DFT results

Task: estimate the r2SCAN+rVV10 result for amorphous 47.1In2O3–44.1GeO2–8.8SnO2 (mol%) (remark: a learned potential made the glass).
Answer: harmonic heat capacity (500 K) 0.461 J/(g K) and harmonic heat capacity (600 K) 0.477 J/(g K)

Q: What does r2SCAN+rVV10 give for amorphous 52.6GeO2–42.1ZnO–5.3Al2O3 (mol%) (remark: a learned potential made the glass)?
A: The harmonic heat capacity (100 K) is 0.221 J/(g K), the harmonic heat capacity (150 K) is 0.324 J/(g K), the harmonic heat capacity (200 K) is 0.404 J/(g K), the harmonic heat capacity (250 K) is 0.467 J/(g K), the harmonic heat capacity (300 K) is 0.515 J/(g K) and the harmonic heat capacity (400 K) is 0.579 J/(g K).

Task: estimate the r2SCAN meta-GGA result for amorphous Ti50Zr50 (remark: a learned potential made the glass).
Answer: harmonic heat capacity (500 K) 0.352 J/(g K) and harmonic heat capacity (600 K) 0.354 J/(g K)

Q: What does r2SCAN+rVV10 give for amorphous 63.9Ta2O5–36.1SiO2 (mol%) (remark: a learned potential made the glass)?
A: The harmonic heat capacity (100 K) is 0.137 J/(g K), the harmonic heat capacity (150 K) is 0.201 J/(g K), the harmonic heat capacity (200 K) is 0.252 J/(g K), the harmonic heat capacity (250 K) is 0.292 J/(g K), the harmonic heat capacity (300 K) is 0.322 J/(g K) and the harmonic heat capacity (400 K) is 0.365 J/(g K).

Q: What does r2SCAN+rVV10 give for amorphous As15Se51Te34 (remark: a learned potential made the glass)?
A: The harmonic heat capacity (100 K) is 0.202 J/(g K), the harmonic heat capacity (150 K) is 0.230 J/(g K), the harmonic heat capacity (200 K) is 0.243 J/(g K), the harmonic heat capacity (250 K) is 0.250 J/(g K), the harmonic heat capacity (300 K) is 0.253 J/(g K) and the harmonic heat capacity (400 K) is 0.257 J/(g K).

Task: estimate the r2SCAN+rVV10 result for amorphous Sb29Ge20Te44Se7 (remark: a learned potential made the glass).
Answer: harmonic heat capacity (500 K) 0.222 J/(g K) and harmonic heat capacity (600 K) 0.222 J/(g K)

Task: estimate the r2SCAN+rVV10 result for an amorphous solid of 49.3% PbO, 50.7% SiO2 by moles (remark: a learned potential made the glass).
Answer: harmonic heat capacity (500 K) 0.379 J/(g K) and harmonic heat capacity (600 K) 0.395 J/(g K)

Q: What does r2SCAN+rVV10 give for amorphous Ga7Se93 (remark: a learned potential made the glass)?
A: The harmonic heat capacity (500 K) is 0.313 J/(g K) and the harmonic heat capacity (600 K) is 0.315 J/(g K).

Q: What does r2SCAN+rVV10 give for amorphous Ge35S35Te30 (remark: a learned potential made the glass)?
A: The harmonic heat capacity (500 K) is 0.323 J/(g K) and the harmonic heat capacity (600 K) is 0.326 J/(g K).

Q: What does r2SCAN meta-GGA give for amorphous Fe70B18P7Ta5 (remark: a learned potential made the glass)?
A: The harmonic heat capacity (500 K) is 0.450 J/(g K) and the harmonic heat capacity (600 K) is 0.458 J/(g K).

Task: estimate the r2SCAN+rVV10 result for amorphous As19Se47Te34 (remark: a learned potential made the glass).
Answer: harmonic heat capacity (100 K) 0.202 J/(g K), harmonic heat capacity (150 K) 0.230 J/(g K), harmonic heat capacity (200 K) 0.243 J/(g K), harmonic heat capacity (250 K) 0.250 J/(g K), harmonic heat capacity (300 K) 0.254 J/(g K) and harmonic heat capacity (400 K) 0.258 J/(g K)

Task: estimate the r2SCAN+rVV10 result for amorphous 62.6In2O3–29.3SnO2–8.1ZrO2 (mol%) (remark: a learned potential made the glass).
Answer: harmonic heat capacity (100 K) 0.164 J/(g K), harmonic heat capacity (150 K) 0.239 J/(g K), harmonic heat capacity (200 K) 0.296 J/(g K), harmonic heat capacity (250 K) 0.337 J/(g K), harmonic heat capacity (300 K) 0.366 J/(g K) and harmonic heat capacity (400 K) 0.403 J/(g K)

Q: What does r2SCAN meta-GGA give for amorphous Fe60Co27Ta7B6 (remark: a learned potential made the glass)?
A: The harmonic heat capacity (500 K) is 0.383 J/(g K) and the harmonic heat capacity (600 K) is 0.387 J/(g K).

Task: estimate the r2SCAN+rVV10 result for amorphous Ge46Se54 (remark: a learned potential made the glass).
Answer: harmonic heat capacity (500 K) 0.322 J/(g K) and harmonic heat capacity (600 K) 0.324 J/(g K)

Task: estimate the r2SCAN+rVV10 result for amorphous Hf69Lu24Zr7 oxide (remark: a learned potential made the glass).
Answer: harmonic heat capacity (100 K) 0.120 J/(g K), harmonic heat capacity (150 K) 0.175 J/(g K), harmonic heat capacity (200 K) 0.218 J/(g K), harmonic heat capacity (250 K) 0.251 J/(g K), harmonic heat capacity (300 K) 0.274 J/(g K) and harmonic heat capacity (400 K) 0.304 J/(g K)

Task: estimate the r2SCAN+rVV10 result for amorphous Ge46S49Te5 (remark: a learned potential made the glass).
Answer: harmonic heat capacity (100 K) 0.258 J/(g K), harmonic heat capacity (150 K) 0.329 J/(g K), harmonic heat capacity (200 K) 0.371 J/(g K), harmonic heat capacity (250 K) 0.395 J/(g K), harmonic heat capacity (300 K) 0.410 J/(g K) and harmonic heat capacity (400 K) 0.426 J/(g K)